Simulation summary

Compound  Symmetry  Case  Method  Remark  Result
orthorhombic WMo₃S₂Te₆  Imm2  neutral W interstitial, 24-atom cell  TM  -  calculated occupied-unoccupied gap 0.000 eV
HfSnPt2Se8  P2/m  Fe substituting for Pt (site 2 of 2), 1 in 4  MS2  -  calculated occupied-unoccupied gap 0.000 eV
trigonal HgB₂C₈N₈  P3̄m1  neutral vacant B site, 38-atom cell  rVV10  doubtful: the run may have ended in a false, metastable or unconverged electronic or spin state  calculated occupied-unoccupied gap 0.000 eV
simple hexagonal graphite (C)  -  -  HSE  -  calculated occupied-unoccupied gap 0.000 eV
rutile SnO₂  P4₂/mnm  As incorporated on the Sn sublattice, 1 in 8  GGA-PBEsol  -  calculated occupied-unoccupied gap 0.000 eV
orthorhombic LaGaOS₂  Pbcm  P incorporated on the O sublattice, 1 in 8  r2SCAN0  -  calculated occupied-unoccupied gap 2.028 eV; total magnetic moment per cell 1 μB; max. atomic spin moment ms 0.380 μB
chalcopyrite CuGaSe₂  -  vanadium incorporated on the Ga sublattice, 1 in 8  GGA-PBEsol  -  calculated occupied-unoccupied gap 0.131 eV
tetragonal La₈PtGe₅  I4̄  neutral vacant Ge site (site 2 of 2), 28-atom cell  r²SCAN  -  calculated occupied-unoccupied gap 0.000 eV
Ag2SnTe3  Cc  -  r²SCAN  -  calculated occupied-unoccupied gap 0.068 eV
orthorhombic InAl₃P₂As₂  Amm2  neutral vacant As site (next to 4 Al), 32-atom cell  GW (G₀W₀@r2SCAN)  -  calculated occupied-unoccupied gap 0.458 eV
tetragonal LiCd₂AlSe₄  I4̄  Pb incorporated on the Al sublattice, 1 in 5  DD-r2SCANH  -  calculated occupied-unoccupied gap 1.055 eV; total magnetic moment per cell 1 μB; max. atomic spin moment ms 0.154 μB
spinel Ni₂GeO₄  -  Li incorporated on the Ge sublattice, 1 in 4  GGA-PBEsol  -  calculated occupied-unoccupied gap 0.000 eV
rhombohedral InSbTe₂  R3̄m  -  rev-vdW-DF2  -  calculated occupied-unoccupied gap 0.000 eV
trigonal HfZr₂SSe₅  P3m1  Cl incorporated on the Se sublattice (site 3 of 5), 1 in 20  rev-vdW-DF2  -  calculated occupied-unoccupied gap 0.000 eV
monoclinic Mg₂NiBr₆  C2/m  -  HSE  -  calculated occupied-unoccupied gap 3.544 eV; max. atomic spin moment ms 1.613 μB
monoclinic H₆AlO₄I  C2/c  Te incorporated on the I sublattice, 1 in 4  DD-r2SCANH  -  calculated occupied-unoccupied gap 3.451 eV; total magnetic moment per cell 1 μB; max. atomic spin moment ms 0.599 μB